DFT results

the hcp Ru (11-21)[1-100] symmetrical tilt grain boundary containing Ni (substituting for Ru, 1.19 solute atoms per nm²) was studied in r2SCAN + Landauer transport (remark: this method missed its lab check on pure metals' clean boundaries; may not be converged), where its specific resistance added to the clean boundary's equals 0.040 fΩ m², its specific resistance equals 0.436 fΩ m², its mean electron reflection probability equals 40.6 % and its Landauer conductance per area equals 0.9308 ×10¹⁵ S/m².

Within PBEsol + Landauer transport, F at the Σ3 (112) coherent twin (symmetric tilt about [1-10]) in bcc W (substituting for W, 2.71 solute atoms per nm²) (remark: the same calculation in r2SCAN missed its lab check on pure metals' clean boundaries; may not be converged) is found to have a specific resistance added to the clean boundary's of 0.407 fΩ m², a specific resistance of 1.37 fΩ m², a mean electron reflection probability of 55.8 % and a Landauer conductance per area of 0.4069 ×10¹⁵ S/m².